Within r2SCAN+rVV10, MnInSn$_{2}$Se$_{5}$ (Cmc2$_{1}$) is found to have a μ$_{0M}$ of 0.20 T and a spin polarization of the density of states at the Fermi level of 87 %.

Within r2SCAN, Mg2MnNi3 (P63/mmc) is found to have a μ$_{0M}$ of 0.58 T and a spin polarization of the density of states at the Fermi level of -20 %.

Cs$_{2}$KCu$_{2}$Cl$_{6}$ (C2/m) was studied in r2SCAN+U+rVV10, where its μ$_{0M}$ equals 0.034 T and its spin polarization of the density of states at the Fermi level equals -100 %.

SrCePt$_{2}$As$_{2}$ (P-3m1) was studied in r2SCAN, where its μ$_{0M}$ equals 0.071 T and its spin polarization of the density of states at the Fermi level equals 74 %.

ordered Fe$_{7}$Ga$_{0.5}$Al$_{0.5}$ (Cmmm) was studied in r2SCAN, where its μ$_{0M}$ equals 2.19 T and its spin polarization of the density of states at the Fermi level equals -39 %.

Within r2SCAN, ScTi5Ga6 (C2/m) is found to have a μ$_{0M}$ of 0.13 T and a spin polarization of the density of states at the Fermi level of -1 %.

Cu$_{3}$(P$_{2}$O$_{7}$)$_{2}$ (P-1) was studied in r2SCAN, where its μ$_{0M}$ equals 0.048 T.

Within r2SCAN, Cs2CuHgF6 (I4/mmm) is found to have a μ$_{0M}$ of 0.066 T.

Within r2SCAN, Fe$_{4}$RhPd (F-43m) is found to have a μ$_{0M}$ of 1.85 T and a spin polarization of the density of states at the Fermi level of -50 %.

Within r2SCAN, La$_{3}$MgIn$_{3}$ (C2/m) is found to have a μ$_{0M}$ of 0.029 T and a spin polarization of the density of states at the Fermi level of 34 %.

BaSrAl (I4mm) was studied in r2SCAN, where its μ$_{0M}$ equals 0.030 T and its spin polarization of the density of states at the Fermi level equals 34 %.

Br2Cs2I4U (P-1) was studied in r2SCAN+U, where its μ$_{0M}$ equals 0.057 T.